orthorhombic LaYO₃ / r2SCAN+rVV10 / calculated density 6.05 g/cm3 / energy above the convex hull of competing phases 11 meV/atom / E_coh per atom 7.23 eV/atom
MgMnO₃ (space group R3̄, rhombohedral) / r2SCAN+U / calculated density 4.37 g/cm3 / energy above the convex hull of competing phases -5 meV/atom
CaSn₄Te₅ (space group I4/mmm, tetragonal) / r2SCAN+rVV10 / calculated density 5.97 g/cm3 / energy above the convex hull of competing phases 10 meV/atom / E_coh per atom 3.43 eV/atom
Sr₄Ru₄O₁₁ (space group Pm, monoclinic) / r2SCAN meta-GGA / calculated density 6.36 g/cm3 / energy above the convex hull of competing phases 103 meV/atom / E_coh per atom 5.30 eV/atom / electronic density of states at the Fermi level N(EF) 0.34 per eV per atom
Ni₂SiO₄ (space group Fd3̄m, cubic) / r2SCAN meta-GGA / calculated density 5.35 g/cm3 / energy above the convex hull of competing phases 4 meV/atom / E_coh per atom 5.58 eV/atom; vs measured: density 5.35 g/cm³ (spinel, 298 K, X-ray)
BaCdO₂ (space group Pnma, orthorhombic) / r2SCAN meta-GGA / calculated density 6.91 g/cm3 / energy above the convex hull of competing phases -22 meV/atom / E_coh per atom 4.25 eV/atom
Cu₂BeSiS₄ (space group I4̄2m, tetragonal) / r2SCAN+rVV10 / calculated density 3.69 g/cm3 / energy above the convex hull of competing phases 35 meV/atom / E_coh per atom 4.37 eV/atom
LaMg₁₁Hg (space group C2/m, monoclinic) / r2SCAN meta-GGA / calculated density 3.29 g/cm3 / energy above the convex hull of competing phases -3 meV/atom / E_coh per atom 1.92 eV/atom / electronic density of states at the Fermi level N(EF) 0.35 per eV per atom
RbYMnTe₃ (space group Cmcm, orthorhombic) / r2SCAN+rVV10 / calculated density 4.94 g/cm3 / energy above the convex hull of competing phases -15 meV/atom / E_coh per atom 4.00 eV/atom
TlSrPS₄ (space group Pnma, orthorhombic) / r2SCAN meta-GGA / calculated density 4.09 g/cm3 / energy above the convex hull of competing phases -15 meV/atom / E_coh per atom 3.81 eV/atom
In4As3Te (space group I-42m) / r2SCAN+rVV10 / calculated density 5.43 g/cm3 / energy above the convex hull of competing phases 109 meV/atom / E_coh per atom 3.06 eV/atom / electronic density of states at the Fermi level N(EF) 0.30 per eV per atom
Zr7Pd3 (space group P63mc) / r2SCAN meta-GGA / calculated density 7.46 g/cm3 / energy above the convex hull of competing phases 55 meV/atom / E_coh per atom 5.60 eV/atom / electronic density of states at the Fermi level N(EF) 0.97 per eV per atom; vs measured: Zr0.7Pd0.3 (alloy, amorphous): density 7.86 g/cm³
YRuIn₅ (space group P4/mmm, tetragonal) / r2SCAN meta-GGA / calculated density 7.92 g/cm3 / energy above the convex hull of competing phases 1 meV/atom / E_coh per atom 3.60 eV/atom / electronic density of states at the Fermi level N(EF) 0.38 per eV per atom
C40 TiSi2 (space group P6222) / r2SCAN meta-GGA / calculated density 4.12 g/cm3 / energy above the convex hull of competing phases 39 meV/atom / E_coh per atom 5.17 eV/atom / electronic density of states at the Fermi level N(EF) 0.39 per eV per atom; vs measured: TiSi2 (C54, Fddd): density 4.12 g/cm³ (calculated from lattice constants, X-ray)
HfW2O8 (space group C2/c) / r2SCAN meta-GGA / calculated density 7.96 g/cm3 / energy above the convex hull of competing phases 32 meV/atom / E_coh per atom 6.78 eV/atom
YCu₃Te₃ (space group R3̄, rhombohedral) / r2SCAN+rVV10 / calculated density 6.70 g/cm3 / energy above the convex hull of competing phases 45 meV/atom / E_coh per atom 4.05 eV/atom; vs measured: YCu3Te3 (trigonal, P-3): density 6.4 g/cm³ (directly measured, not X-ray)
Pr2CuGa7 (space group P4mm) / r2SCAN meta-GGA / calculated density 7.18 g/cm3 / energy above the convex hull of competing phases 7 meV/atom / electronic density of states at the Fermi level N(EF) 0.23 per eV per atom
Ga₇Ti(BF₄)₈ (space group P1, triclinic) / r2SCAN meta-GGA / calculated density 2.75 g/cm3 / energy above the convex hull of competing phases 65 meV/atom / E_coh per atom 4.77 eV/atom
In₃₁SnN₃₂ (space group Pm3̄m, cubic) / r2SCANh / calculated density 8.54 g/cm3 / energy above the convex hull of competing phases 184 meV/atom
K₂Nb₅O₉ (space group P4/mmm, tetragonal) / r2SCAN meta-GGA / calculated density 5.52 g/cm3 / energy above the convex hull of competing phases 12 meV/atom / E_coh per atom 6.28 eV/atom / electronic density of states at the Fermi level N(EF) 0.23 per eV per atom
RbCoNiAl₉ (space group P6̄m2, hexagonal) / r2SCAN meta-GGA / calculated density 3.46 g/cm3 / energy above the convex hull of competing phases -17 meV/atom / E_coh per atom 3.84 eV/atom / electronic density of states at the Fermi level N(EF) 0.11 per eV per atom
GdCl₃ (space group C2/m, monoclinic) / r2SCAN+rVV10 / calculated density 3.55 g/cm3 / energy above the convex hull of competing phases 66 meV/atom / E_coh per atom 4.68 eV/atom; vs measured: GdCl3 (P63/m): density 4.52 g/cm³
BaPt₂Bi₂ (space group P2₁/m, monoclinic) / r2SCAN meta-GGA / calculated density 11.87 g/cm3 / energy above the convex hull of competing phases -40 meV/atom / E_coh per atom 4.29 eV/atom / electronic density of states at the Fermi level N(EF) 0.50 per eV per atom
WMo₇ (space group Im3̄m, cubic) / r2SCAN meta-GGA / calculated density 11.31 g/cm3 / energy above the convex hull of competing phases 5 meV/atom / E_coh per atom 5.92 eV/atom / electronic density of states at the Fermi level N(EF) 0.51 per eV per atom